At the r²SCAN+rVV10 level, the reaction O-Zr(NEt2)3* + H2O → O-Zr(NEt2)2(OH)* + HNEt2 (co-reactant's ligand exchange; following O-H* + Zr(NEt2)4 → O-Zr(NEt2)3* + HNEt2; the grafted Zr is bonded to two O of the surface) on hydroxylated m-ZrO2(-111) surface with 4.5 nm⁻² of bridging OH (1.33 nm² surface cell) shows a TS bond length of the new H-N bond of 1.38 Å, a TS bond length of the new Zr-O bond of 2.39 Å, a saddle-point distance R(O···H) of the bond broken in the reaction of 1.15 Å, a saddle-point distance R(Zr···N) of the bond broken in the reaction of 2.28 Å and a lower limit of the transition-state imaginary vibrational frequency of 660 cm^-1.
At the r²SCAN+rVV10 level, the reaction N-H* + Mn(iPr-amd)2 → N-Mn(iPr-amd)* + HiPr-amd (first ligand exchange; iPr-amd = N,N'-diisopropylacetamidinato) on β-Si3N4 (0001) surface with NH2 and NH densities of 6.0 and 6.0 nm⁻², respectively (surface cell area 1.50 nm²) shows a d(H–N) at the TS (bond formed) of 1.27 Å, a d(Mn–N) at the TS (bond formed) of 2.30 Å, a transition-state interatomic distance of the N–H bond broken in the reaction of 1.34 Å, a transition-state interatomic distance of the Mn–N bond broken in the reaction, smaller of two values of 2.13 Å, a R(Mn-N) in the transition-state geometry, longer of the two bonds broken of 3.11 Å and a lower limit of the transition-state imaginary frequency of 1083 cm^-1.